* Mo3Mn3Pt2 (P-6m2), +1.6% [1-100] uniaxial strain: GGA-PBEsol V/N 13.6 A^3/atom
* germanium monoxide, 2D slab, fixed NiO cell: GGA-PBE wavenumber of the lowest-lying optical phonon at the Brillouin zone centre (negative if imaginary) -40.24 1/cm
* Sc2Ge2Te5 (P-3m1), +0.8% biaxial strain in the (10-10) plane: rev-vdW-DF2 V/N 28.9 A^3/atom
* ordered HfS1.75Se0.25 (R3m): BLYP effective mass of electrons 0.35 mₑ
* rhombohedral perovskite potassium niobate: HSE06@PBE calculated lowest direct band-gap energy E_dir 4.846 eV
* HfZrNb2O8 (Pm): GGA-PBE density 6.451 g/cm^3, average nearest-neighbour interatomic distance 2.056 Å, lattice parameter a 4.906 Å, b-axis length 3.131 Å, c-axis lattice parameter 9.777 Å, β (conventional cell) 90.05 deg
* AlInO3 (R-3c): GGA-PBEsol calculated lowest direct band-gap energy E_dir 2.101 eV
* alpha-quartz silica (P3221): vdW-DF-C09 (remark: doubtful: it includes the strain energy of another functional's geometry) ΔHf -2.76 eV atom⁻¹ [observed: formation enthalpy = -910.7 kJ/mol (alpha quartz, single crystal, 298.15 K)]
* In4GaP2As3 (R3m), (11-20) biaxial strain, ε = -0.5%: MACE-MPA-0 (machine-learned potential) total energy per atom referenced to zero strain 0.454 meV atom⁻¹, average of the two in-plane principal stresses (tension taken as positive) -0.532 GPa
* MnNiZn2Te4 (Pmm2), -2% biaxial strain in the (001) plane: GGA-PBE (remark: doubtful) lattice parameter a 4.231 Å, b-axis length 8.414 Å, c-axis lattice parameter 6.280 Å, density 5.606 g/cm^3, average nearest-neighbour interatomic distance 2.592 Å, shortest center-to-vertex distance in the Zn coordination polyhedron 2.650 Å
* AgPtCu2Al8 (C222): MACE-MPA-0 (machine-learned potential) ΔHf -0.25 eV atom⁻¹
* La3Tl (Pm-3m), (001) biaxial strain, ε = -1.2%: rev-vdW-DF2 near-Fermi-level density of states (DOS, window half-width ≈ 0.2 eV) 1.291 states/eV per atom, Fermi velocity averaged over the Fermi surface 2.961 10⁵ m/s